Relaxed structures from a DFT study of Pd on Si's site at the 90° Shockley partial in Si (Fd-3m)

They can include metastable forms and reference structures, such as a clean host or a free molecule. Learned potentials proposed many of the starting structures, and made any amorphous part.

The defect in the dipole's cell (PdSi575, charge -1, net moment 1 μB), relaxed in r2SCAN:
576
Lattice="18.8602 -18.9094 0.0129 21.0645 18.9094 -0.0214 0 0 15.3992" pbc="T T T"
Si 19.632 -16.152 0.028
Si 21.821 -15.352 0.026
Si 15.062 -13.004 0.026
Si 21.732 -12.995 0.018
Si 17.283 -12.206 0.023
Si 23.916 -12.168 0.014
Si 10.55 -9.868 0.021
Si 17.26 -9.839 0.016
Si 23.892 -9.829 0.007
Si 19.485 -9.053 0.013
Si 19.521 -6.691 0.011
Si 28.324 -5.96 0.012
Si 8.257 -5.883 0.014
Si 15.071 -5.895 0.007
Si 21.749 -5.902 0.005
Si 28.361 -3.626 0.002
Si 8.182 -3.51 0.004
Si 15.171 -3.528 0.005
Si 21.86 -3.542 0.003
Si 3.671 -2.758 0.028
Si 17.446 -2.754 0.003
Si 17.746 -0.405 0.011
Si 36.581 -0.405 0.04
Si 1.073 0.395 0.044
Si 34.314 0.351 -0.005
Si 20.266 2.75 0.003
Si 33.986 2.705 0.021
Si 7.339 2.79 0.005
Si 13.747 2.895 0.016
Si 29.35 3.421 0.038
Si 22.517 3.543 0
Si 36.204 3.537 0.017
Si 15.956 3.607 0.005
Si 29.37 5.821 0.019
Si 16.016 5.943 0.009
Si 22.621 5.902 0.002
Si 31.616 6.64 0.009
Si 18.226 6.717 0.003
Si 24.866 6.676 0.004
Si 24.893 9.044 0.005
Si 11.642 9.064 -0.011
Si 18.243 9.065 0.009
Si 13.846 9.834 0.025
Si 27.129 9.827 0.016
Si 20.452 9.854 0.002
Si 20.412 12.211 0.006
Si 27.1 12.203 0.006
Si 15.99 13.004 0.02
Si 22.623 12.996 0.003
Si 22.526 15.355 0.006
Si 18.065 16.152 0.021
Si 34.742 -3.55 0.062
Si 30.555 -2.892 0.108
Si 3.34 -0.399 0.089
Si 7.628 0.427 0.077
Si 13.816 12.168 0.058
Si 13.351 0.613 0.263
Si 31.189 -0.677 0.45
Si 11.137 0.616 1.257
Si 11.719 -3.424 1.809
Pd 33.108 -0.447 1.83
Si 10.579 2.867 1.761
Si 18.418 -12.991 1.944
Si 25.022 -12.962 1.924
Si 13.899 -12.25 1.949
Si 20.625 -12.2 1.941
Si 13.896 -9.86 1.936
Si 20.596 -9.843 1.935
Si 27.185 -9.823 1.905
Si 16.134 -9.059 1.943
Si 29.403 -9.095 1.924
Si 9.432 -9.042 1.947
Si 22.804 -9.044 1.934
Si 29.4 -6.776 1.927
Si 16.169 -6.684 1.943
Si 22.837 -6.692 1.929
Si 9.434 -6.637 1.934
Si 18.416 -5.905 1.937
Si 25.053 -5.912 1.919
Si 11.686 -5.823 1.873
Si 25.153 -3.558 1.917
Si 18.524 -3.541 1.938
Si 27.376 -2.798 1.939
Si 14.058 -2.7 1.909
Si 20.776 -2.75 1.924
Si 21.061 -0.398 1.907
Si 27.712 -0.449 1.851
Si 23.337 0.387 1.851
Si 37.687 0.396 1.937
Si 23.631 2.738 1.911
Si 4.071 2.759 1.94
Si 16.97 2.757 1.935
Si 19.197 3.549 1.929
Si 25.927 3.484 1.904
Si 6.223 3.605 1.909
Si 12.713 3.731 1.921
Si 32.729 5.803 1.937
Si 19.298 5.906 1.928
Si 25.995 5.863 1.916
Si 12.735 6.038 1.929
Si 14.95 6.743 1.933
Si 21.523 6.699 1.926
Si 8.34 6.765 1.862
Si 28.268 9.025 1.939
Si 14.951 9.071 1.944
Si 21.553 9.06 1.929
Si 23.779 9.846 1.928
Si 17.147 9.862 1.931
Si 17.103 12.209 1.934
Si 23.75 12.212 1.93
Si 19.299 12.998 1.931
Si 25.975 13.008 1.931
Si 19.195 15.348 1.932
Si 21.384 16.145 1.928
Si 21.064 18.503 1.932
Si 16.314 -16.151 1.954
Si 18.515 -15.348 1.953
Si 31.586 -5.987 2.012
Si 4.827 -3.534 1.956
Si 7.052 -2.706 1.962
Si 33.687 -2.73 2.008
Si 14.532 -0.372 2.009
Si 4.473 0.412 2.009
Si 16.751 0.403 1.958
Si 30.426 2.623 2.012
Si 32.757 3.391 1.953
Si 28.257 6.624 1.956
Si 31.567 -3.654 2.066
Si 6.787 -0.34 2.112
Si 29.969 0.285 2.254
Si 11.234 -0.341 3.466
Si 34.381 0.28 3.7
Si 26.57 0.358 3.73
Si 9.468 3.682 3.697
Si 26.087 -9.073 3.837
Si 26.093 -6.747 3.845
Si 12.792 -6.63 3.828
Si 28.306 -6.047 3.849
Si 21.857 -3.547 3.844
Si 24.086 -2.758 3.835
Si 10.657 -2.648 3.756
Si 24.336 -0.407 3.8
Si 34.013 2.651 3.845
Si 13.687 2.784 3.827
Si 20.278 2.751 3.849
Si 22.53 3.54 3.836
Si 22.632 5.904 3.843
Si 9.45 6.006 3.764
Si 24.88 6.681 3.838
Si 24.91 9.058 3.846
Si 19.641 -16.147 3.878
Si 21.827 -15.345 3.877
Si 15.069 -13.015 3.866
Si 21.731 -12.994 3.866
Si 17.289 -12.212 3.868
Si 23.923 -12.197 3.859
Si 10.547 -9.869 3.869
Si 23.889 -9.854 3.855
Si 17.264 -9.847 3.862
Si 19.489 -9.058 3.86
Si 12.776 -9.03 3.851
Si 19.524 -6.698 3.856
Si 15.055 -5.868 3.865
Si 21.749 -5.902 3.852
Si 8.32 -5.803 3.868
Si 28.33 -3.742 3.857
Si 34.795 -3.59 3.874
Si 15.129 -3.491 3.869
Si 8.307 -3.388 3.859
Si 3.648 -2.766 3.873
Si 17.424 -2.741 3.863
Si 3.325 -0.405 3.878
Si 17.729 -0.392 3.917
Si 36.643 -0.409 3.867
Si 1.09 0.402 3.858
Si 13.433 0.426 3.901
Si 20.002 0.398 3.862
Si 27.007 2.691 3.859
Si 7.294 2.891 3.86
Si 36.211 3.528 3.85
Si 15.904 3.556 3.855
Si 29.366 5.808 3.907
Si 15.993 5.908 3.857
Si 31.612 6.638 3.861
Si 18.208 6.695 3.851
Si 11.642 6.774 3.851
Si 18.233 9.047 3.851
Si 11.638 9.093 3.855
Si 13.854 9.826 3.874
Si 20.443 9.842 3.854
Si 27.15 9.858 3.855
Si 13.838 12.151 3.898
Si 20.406 12.198 3.854
Si 27.143 12.252 3.851
Si 16.015 12.976 3.87
Si 22.614 12.987 3.853
Si 22.511 15.344 3.852
Si 18.102 16.144 3.864
Si 30.463 -2.89 4.009
Si 29.347 3.402 3.954
Si 7.702 0.601 4.128
Si 29.957 -0.633 4.495
Si 9.906 0.606 5.128
Si 27.73 -0.609 5.495
Si 10.445 2.85 5.63
Si 11.708 -3.433 5.742
Si 33.483 -0.415 5.722
Si 23.321 0.401 5.745
Si 8.356 6.746 5.714
Si 16.307 -16.155 5.802
Si 18.51 -15.354 5.805
Si 18.415 -12.995 5.797
Si 25.022 -12.946 5.797
Si 13.941 -12.208 5.788
Si 20.623 -12.206 5.793
Si 13.915 -9.832 5.774
Si 20.589 -9.85 5.788
Si 27.195 -9.83 5.757
Si 22.796 -9.058 5.779
Si 29.401 -9.066 5.791
Si 9.428 -9.044 5.793
Si 16.15 -9.047 5.784
Si 16.181 -6.68 5.779
Si 22.82 -6.711 5.778
Si 29.401 -6.744 5.796
Si 9.431 -6.644 5.79
Si 31.606 -5.998 5.837
Si 18.426 -5.904 5.779
Si 25.031 -5.94 5.769
Si 11.679 -5.83 5.766
Si 4.813 -3.551 5.788
Si 25.096 -3.603 5.769
Si 18.536 -3.545 5.775
Si 27.306 -2.889 5.755
Si 33.719 -2.784 5.8
Si 7.023 -2.708 5.776
Si 14.018 -2.694 5.818
Si 20.787 -2.749 5.771
Si 21.077 -0.399 5.776
Si 4.313 0.407 5.831
Si 16.594 0.408 5.841
Si 37.751 0.402 5.767
Si 4.076 2.772 5.79
Si 16.958 2.751 5.781
Si 23.61 2.752 5.769
Si 19.193 3.542 5.771
Si 25.886 3.521 5.763
Si 32.873 3.497 5.78
Si 6.233 3.628 5.804
Si 12.659 3.583 5.754
Si 12.704 5.928 5.76
Si 19.296 5.902 5.774
Si 25.977 5.889 5.772
Si 32.787 5.873 5.778
Si 14.916 6.698 5.781
Si 21.525 6.689 5.77
Si 28.234 6.658 5.799
Si 14.935 9.039 5.794
Si 28.258 9.046 5.785
Si 21.553 9.05 5.775
Si 17.143 9.822 5.78
Si 23.779 9.834 5.773
Si 17.115 12.164 5.778
Si 23.746 12.199 5.774
Si 19.304 12.985 5.784
Si 25.967 12.994 5.774
Si 19.213 15.34 5.782
Si 21.401 16.145 5.784
Si 21.134 18.512 5.783
Si 31.593 -3.675 5.883
Si 6.523 -0.374 5.887
Si 14.27 -0.333 5.946
Si 30.649 2.666 5.872
Si 31.28 0.362 6.138
Si 9.809 -0.373 7.315
Si 26.774 0.33 7.502
Si 10.405 -2.68 7.6
Si 24.455 -0.409 7.62
Si 34.526 0.369 7.634
Si 9.463 3.673 7.59
Si 9.441 5.996 7.641
Si 19.643 -16.148 7.731
Si 21.829 -15.347 7.728
Si 15.071 -12.996 7.721
Si 21.738 -12.99 7.718
Si 17.292 -12.201 7.722
Si 23.923 -12.162 7.714
Si 10.548 -9.864 7.718
Si 17.262 -9.836 7.715
Si 23.899 -9.82 7.707
Si 12.784 -9.051 7.7
Si 19.487 -9.051 7.712
Si 26.106 -9.039 7.682
Si 12.814 -6.666 7.677
Si 19.52 -6.69 7.71
Si 26.129 -6.699 7.694
Si 8.255 -5.881 7.714
Si 15.07 -5.894 7.706
Si 21.747 -5.901 7.704
Si 28.341 -5.933 7.714
Si 28.388 -3.587 7.715
Si 34.806 -3.633 7.701
Si 8.18 -3.508 7.705
Si 15.17 -3.528 7.703
Si 21.854 -3.541 7.701
Si 3.676 -2.759 7.731
Si 17.445 -2.754 7.7
Si 24.088 -2.752 7.689
Si 17.747 -0.404 7.707
Si 36.735 -0.409 7.699
Si 19.988 0.4 7.683
Si 27.03 2.69 7.652
Si 34.019 2.703 7.72
Si 7.337 2.789 7.706
Si 20.265 2.751 7.7
Si 13.747 2.894 7.715
Si 29.341 3.427 7.724
Si 22.516 3.543 7.695
Si 36.226 3.549 7.715
Si 15.957 3.606 7.704
Si 29.365 5.826 7.712
Si 16.017 5.941 7.706
Si 22.619 5.903 7.7
Si 31.612 6.643 7.698
Si 11.646 6.738 7.681
Si 18.228 6.713 7.703
Si 24.865 6.676 7.7
Si 24.891 9.045 7.704
Si 11.644 9.059 7.687
Si 18.246 9.06 7.709
Si 13.849 9.824 7.722
Si 20.456 9.848 7.703
Si 27.126 9.828 7.712
Si 20.419 12.203 7.707
Si 27.098 12.205 7.705
Si 16.021 12.943 7.699
Si 22.628 12.993 7.704
Si 22.533 15.351 7.708
Si 18.104 16.133 7.706
Si 30.603 -2.858 7.837
Si 3.36 -0.397 7.8
Si 1.105 0.4 7.761
Si 7.623 0.426 7.779
Si 13.828 12.155 7.751
Si 13.351 0.612 7.962
Si 31.147 -0.612 8.321
Si 11.137 0.615 8.956
Si 33.334 -0.606 9.369
Si 11.72 -3.423 9.508
Si 27.599 -0.428 9.545
Si 23.322 0.39 9.548
Si 10.58 2.866 9.461
Si 18.421 -12.988 9.645
Si 25.022 -12.962 9.625
Si 13.895 -12.255 9.643
Si 20.628 -12.198 9.641
Si 13.891 -9.862 9.633
Si 20.596 -9.842 9.634
Si 27.186 -9.822 9.604
Si 16.131 -9.062 9.642
Si 29.404 -9.099 9.621
Si 9.429 -9.038 9.643
Si 22.804 -9.043 9.633
Si 29.4 -6.78 9.624
Si 16.166 -6.685 9.642
Si 22.834 -6.692 9.628
Si 9.433 -6.634 9.633
Si 18.413 -5.906 9.636
Si 25.049 -5.911 9.618
Si 11.686 -5.822 9.572
Si 25.141 -3.558 9.615
Si 18.519 -3.542 9.636
Si 33.747 -2.894 9.643
Si 27.357 -2.787 9.639
Si 14.059 -2.699 9.608
Si 20.769 -2.75 9.622
Si 21.05 -0.398 9.604
Si 37.715 0.403 9.647
Si 23.624 2.74 9.609
Si 4.073 2.759 9.644
Si 16.971 2.758 9.634
Si 32.733 3.387 9.63
Si 19.198 3.55 9.631
Si 25.917 3.488 9.601
Si 6.225 3.605 9.611
Si 12.714 3.729 9.62
Si 32.718 5.802 9.622
Si 19.297 5.907 9.631
Si 25.99 5.866 9.614
Si 12.737 6.035 9.629
Si 28.251 6.632 9.649
Si 14.952 6.737 9.632
Si 21.524 6.697 9.628
Si 8.341 6.765 9.562
Si 28.265 9.031 9.635
Si 14.955 9.063 9.642
Si 21.553 9.058 9.633
Si 23.779 9.845 9.63
Si 17.152 9.852 9.635
Si 17.113 12.195 9.64
Si 23.749 12.21 9.634
Si 19.306 12.99 9.633
Si 25.974 13.007 9.634
Si 19.204 15.34 9.633
Si 21.39 16.143 9.631
Si 21.083 18.503 9.646
Si 16.321 -16.146 9.655
Si 18.522 -15.345 9.655
Si 31.593 -6.017 9.711
Si 4.827 -3.535 9.661
Si 7.052 -2.706 9.665
Si 14.535 -0.371 9.708
Si 4.474 0.412 9.725
Si 16.755 0.403 9.657
Si 30.382 2.645 9.712
Si 31.575 -3.693 9.77
Si 6.788 -0.34 9.819
Si 29.794 0.335 9.954
Si 11.236 -0.341 11.165
Si 34.25 0.339 11.369
Si 26.513 0.367 11.449
Si 9.469 3.681 11.397
Si 26.086 -9.075 11.535
Si 26.09 -6.747 11.542
Si 12.792 -6.631 11.528
Si 28.304 -6.048 11.543
Si 28.327 -3.741 11.544
Si 21.848 -3.549 11.543
Si 24.073 -2.76 11.534
Si 10.658 -2.648 11.457
Si 24.297 -0.404 11.508
Si 36.554 -0.412 11.506
Si 33.98 2.702 11.53
Si 13.688 2.784 11.527
Si 22.531 3.539 11.54
Si 36.203 3.531 11.546
Si 22.632 5.903 11.546
Si 9.45 6.005 11.463
Si 24.88 6.68 11.541
Si 11.643 6.77 11.549
Si 24.91 9.057 11.548
Si 19.637 -16.149 11.584
Si 21.825 -15.346 11.579
Si 15.06 -13.012 11.565
Si 21.729 -12.995 11.567
Si 17.284 -12.214 11.567
Si 23.921 -12.198 11.559
Si 10.545 -9.868 11.564
Si 23.887 -9.855 11.554
Si 17.26 -9.849 11.562
Si 19.485 -9.061 11.559
Si 12.775 -9.031 11.55
Si 19.52 -6.701 11.555
Si 15.054 -5.868 11.565
Si 21.744 -5.905 11.551
Si 8.32 -5.804 11.569
Si 34.799 -3.599 11.608
Si 15.129 -3.491 11.57
Si 8.308 -3.389 11.56
Si 3.643 -2.767 11.578
Si 17.424 -2.741 11.564
Si 3.314 -0.407 11.593
Si 17.731 -0.392 11.619
Si 1.072 0.399 11.585
Si 13.435 0.426 11.6
Si 20.005 0.397 11.568
Si 20.278 2.75 11.552
Si 26.986 2.696 11.562
Si 7.295 2.891 11.561
Si 15.906 3.556 11.555
Si 29.353 5.826 11.604
Si 15.994 5.908 11.559
Si 31.606 6.639 11.554
Si 18.207 6.698 11.556
Si 11.638 9.089 11.554
Si 18.23 9.052 11.563
Si 13.857 9.811 11.573
Si 20.441 9.843 11.558
Si 27.15 9.857 11.556
Si 13.841 12.131 11.601
Si 20.402 12.2 11.564
Si 27.144 12.251 11.552
Si 16.013 12.967 11.573
Si 22.611 12.988 11.558
Si 22.504 15.345 11.56
Si 18.094 16.149 11.554
Si 30.463 -2.886 11.698
Si 29.318 3.431 11.655
Si 7.705 0.601 11.831
Si 29.887 -0.632 12.135
Si 9.91 0.607 12.828
Si 27.7 -0.627 13.186
Si 10.448 2.851 13.33
Si 11.71 -3.433 13.442
Si 27.29 -2.907 13.446
Si 33.389 -0.397 13.39
Si 8.354 6.744 13.413
Si 16.279 -16.159 13.504
Si 18.491 -15.363 13.503
Si 18.404 -13.003 13.497
Si 25.02 -12.948 13.497
Si 13.936 -12.209 13.491
Si 20.613 -12.213 13.493
Si 20.583 -9.856 13.487
Si 13.913 -9.832 13.475
Si 27.192 -9.834 13.456
Si 22.791 -9.064 13.478
Si 29.397 -9.071 13.488
Si 9.43 -9.048 13.493
Si 16.148 -9.048 13.485
Si 29.394 -6.751 13.491
Si 16.181 -6.68 13.479
Si 22.814 -6.717 13.477
Si 9.432 -6.647 13.49
Si 31.6 -6.012 13.528
Si 18.426 -5.905 13.48
Si 25.024 -5.949 13.468
Si 11.68 -5.831 13.467
Si 4.812 -3.552 13.489
Si 25.083 -3.613 13.462
Si 18.536 -3.546 13.477
Si 20.787 -2.75 13.474
Si 33.682 -2.761 13.506
Si 7.023 -2.71 13.477
Si 14.019 -2.694 13.519
Si 21.077 -0.401 13.486
Si 4.315 0.406 13.533
Si 16.595 0.409 13.543
Si 23.32 0.4 13.466
Si 37.613 0.384 13.475
Si 4.075 2.77 13.49
Si 16.958 2.751 13.483
Si 23.609 2.751 13.475
Si 19.194 3.542 13.474
Si 25.885 3.521 13.475
Si 32.848 3.511 13.485
Si 6.233 3.627 13.504
Si 12.661 3.585 13.454
Si 12.704 5.93 13.461
Si 19.296 5.902 13.477
Si 25.978 5.889 13.477
Si 32.778 5.882 13.476
Si 14.916 6.7 13.484
Si 21.525 6.689 13.472
Si 28.234 6.66 13.508
Si 14.934 9.04 13.5
Si 28.259 9.047 13.488
Si 21.553 9.051 13.477
Si 17.134 9.842 13.489
Si 23.779 9.834 13.475
Si 17.097 12.192 13.503
Si 23.745 12.199 13.476
Si 19.289 13 13.487
Si 25.968 12.992 13.476
Si 19.186 15.359 13.495
Si 21.38 16.15 13.488
Si 21.048 18.509 13.483
Si 31.574 -3.695 13.572
Si 6.524 -0.375 13.589
Si 14.27 -0.333 13.646
Si 30.622 2.689 13.554
Si 31.187 0.378 13.742
Si 9.813 -0.373 15.014
Si 26.819 0.317 15.223
Si 10.406 -2.681 15.299
Si 24.482 -0.414 15.331
Si 9.464 3.675 15.289
Si 9.441 5.997 15.341
Si 12.785 -9.052 15.402
Si 26.098 -9.052 15.381
Si 12.814 -6.667 15.378
Si 26.117 -6.717 15.392
Si 24.096 -2.754 15.391
Si 19.987 0.399 15.389
Si 27.042 2.682 15.358
Si 11.645 6.742 15.381
